{"compound": "Ag6TlTe4", "space_group": "#139", "system": "(001)-oriented surface", "method": "RPBE", "RPBE adsorption energy of OOH [eV]": 4.38}